Simulation summary

Formula, Space group, System, Method, Remark, Result
amorphous InGaZnO4, -, "O atom (neighbours Ga at 2.03 Å (which has 5 O), In at 2.04 Å (4 O), In at 2.22 Å (6 O); 2.34 Å from the defect) at an O vacancy (charge +2; the missing O was bonded to 2 In and 1 Ga; nearest metals In at 2.3 Å, In at 2.5 Å, Ga at 3.0 Å, In at 3.2 Å and Ga at 3.4 Å), 1 eV broadening, energy scale calibrated to ZnO's measured peak", r2SCAN with half a core hole, such values missed their lab check; a learned potential made the glass, onset of the O K-edge absorption (where the cross-section reaches 0.25 Mb) 530.83 eV; centroid of the O K-edge absorption (over 528 to 548 eV) 538.33 eV; peak energy of the O K-edge absorption (1st of 4 peaks) 532.5 eV; peak energy of the O K-edge absorption (2nd of 4 peaks) 534.0 eV; peak energy of the O K-edge absorption (3rd of 4 peaks) 538.7 eV; peak energy of the O K-edge absorption (4th of 4 peaks) 542.8 eV
4H-carborundum, -, "N-H pair (N_i–H_i), in its lowest form at each charge", DD-r2SCAN, not checked against measurements, "relaxation volume (charge +1, Fermi level at the valence band top) 11.9 Å³; relaxation volume (charge +1, Fermi level at the conduction band bottom) 12.4 Å³; slope of the formation energy with tensile biaxial strain in the (001) plane (charge +1, Fermi level at the valence band top) -368 meV/%; slope of the formation energy with tensile strain under uniaxial stress along [100] (charge +1, Fermi level at the valence band top, minimum over orientations) -188 meV/%; slope of the formation energy with tensile strain under uniaxial stress along [100] (charge +1, Fermi level at the valence band top, maximum over orientations) -65 meV/%"
adsorbed SiH3(NiPr2) on amorphous SiO2 at an OH coverage of 4.1 groups per nm², -, "coverage 0.69 per nm², intact", r2SCAN+rVV10, "this method missed its lab check; one small patch, and a learned potential made the glass; the surface is metastable, as it has a lower form; at best metastable, as a reacted form is lower in r2SCAN+rVV10", adsorption energy (negative if bound) -0.88 eV
ZrO2 (zirconium(IV) oxide), P4_2/nmc, "tetragonal structure, in shear on (010) along [100], other stresses relaxed", r²SCAN, past the first instability in r2SCAN, distance between the Zr-O neighbours that the load stretches most (at 22.8% shear strain) 2.906 Å; distance between the Zr-O neighbours that the load stretches most (at 24.5% shear strain) 3.084 Å